{"formula": "monoclinic Bi2CdInRb", "sg": "P2_1/m, monoclinic", "xc": "r²SCAN+rVV10", "total magnetic moment per atom [μB/atom]": 0.0}
{"formula": "YFeGe", "sg": "Cmcm", "xc": "r2SCAN", "crystal density [g/cm^3]": 6.26, "cohesive energy [eV atom⁻¹]": 4.66, "N(E_F) [per eV per atom]": 0.445}
{"formula": "PbBiOF3", "sg": "P4/nmm", "xc": "AFQMC on the volume (with the RPA's size correction)", "volume from auxiliary-field quantum Monte Carlo [A^3/atom]": 15.91, "AFQMC volume correction [%]": -1.5, "bulk modulus from auxiliary-field quantum Monte Carlo [GPa]": 104}
{"formula": "orthorhombic O6RuVY", "sg": "Pna2_1, orthorhombic", "xc": "r2SCAN", "crystal density [g/cm^3]": 5.56, "decomposition energy ΔE_d (compound minus competing phases) [meV per atom]": 122, "cohesive energy [eV atom⁻¹]": 6.04}
{"formula": "trigonal H2O2V", "sg": "P-3m1, trigonal", "xc": "r²SCAN+U", "maximum local moment m_max [μ_B]": 2.27, "magnetization [T]": 0.00, "E(lowest non-FM order) − E(FM) [meV per magnetic atom]": -49}
{"formula": "VCrGaN", "sg": "Pnma", "case": "(101) surface", "xc": "r2SCAN", "WF [eV]": 4.0}
{"formula": "monoclinic BiCu3S4Sn", "sg": "Cm, monoclinic", "xc": "r²SCAN+rVV10", "total magnetic moment per atom [μB/atom]": 0.0}
{"formula": "cubic perovskite CoO3Sr", "sg": "Pm-3m, cubic", "xc": "PBEsol+DMFT at 600 K", "smaller of the magnetic-ion shares of the valence and conduction band edge states in DMFT, taken as 0 when no gap exists or a wide band sets it [%]": 0.00}
{"formula": "tetragonal GeS4Si", "sg": "I-4, tetragonal", "case": "(100) slab", "xc": "r2SCAN", "surface energy σ [J/m^2]": 0.5}
{"formula": "triclinic C16S2Te", "sg": "P-1, triclinic", "xc": "r²SCAN+rVV10", "heat of formation [eV atom⁻¹]": 0.0}
{"formula": "distorted rutile MoO2", "case": "(10-2) slab", "xc": "r2SCAN", "surface energy σ [J/m^2]": 1.8}
{"formula": "tetragonal GaMn2", "sg": "I4/mmm, tetragonal", "measured": "GaMn2 (tetragonal DO22, I4/mmm): band gap 0 eV (a metal, no gap)", "xc": "PBEsol", "calculated E_gap [eV]": 0.0}
{"formula": "triclinic GeMnO6Ti2", "sg": "P-1, triclinic", "xc": "r²SCAN+U", "volume per atom [A^3/atom]": 12}
{"formula": "monoclinic CeCl3F3Mn", "sg": "Cc, monoclinic", "xc": "r²SCAN+U", "remark": "not an altermagnet", "current spin polarization P (maximized over direction) [%]": 0.00, "maximum altermagnetic spin splitting [eV]": 0.00, "mean altermagnetic spin-splitting energy ⟨ΔE⟩ [eV]": 0.000}
{"formula": "HgSnAs2", "sg": "I-42d", "xc": "HSE06", "calculated E_gap [eV]": 0.0}
{"formula": "calcite-type AlBO3", "sg": "R-3c, rhombohedral", "xc": "r2SCAN", "heat of formation [eV atom⁻¹]": -3.0}
{"formula": "triclinic CuMn2O6W", "sg": "P1, triclinic", "xc": "r²SCAN+U", "B_0 [GPa]": 131}
{"formula": "orthorhombic MnMoO4", "sg": "Cmcm, orthorhombic", "measured": "MnMoO4 (α, C2/m): density 4.02 g/cm³", "xc": "r2SCAN", "crystal density [g/cm^3]": 4.30, "cohesive energy [eV atom⁻¹]": 5.50}
{"formula": "Zn9Be2Mn2As2Te10", "sg": "P3m1", "xc": "r²SCAN+rVV10", "maximum local moment m_max [μ_B]": 4.08, "magnetization [T]": 0.00, "E(lowest non-FM order) − E(FM) [meV per magnetic atom]": -282}
{"formula": "rhombohedral Gd2O5Sn", "sg": "R3m, rhombohedral", "xc": "r²SCAN+rVV10", "crystal density [g/cm^3]": 7.96, "decomposition energy ΔE_d (compound minus competing phases) [meV per atom]": 23, "cohesive energy [eV atom⁻¹]": 6.42}
{"formula": "orthorhombic CMo4", "sg": "Pmn2_1, orthorhombic", "xc": "r2SCAN", "decomposition energy ΔE_d (compound minus competing phases) [meV per atom]": 91, "N(E_F) [per eV per atom]": 0.60}
{"formula": "triclinic AlBaNaO6W", "sg": "P1, triclinic", "xc": "r2SCAN", "total magnetic moment per atom [μB/atom]": 0.0}
{"formula": "trigonal Cs2Pt", "sg": "P-3m1, trigonal", "case": "(10-13) slab", "xc": "r2SCAN", "remark": "perhaps lowered by a distortion", "surface energy σ [J/m^2]": 0.1}
{"formula": "triclinic Bi2IrO5", "sg": "P1, triclinic", "xc": "r²SCAN+rVV10", "heat of formation [eV atom⁻¹]": -1.1}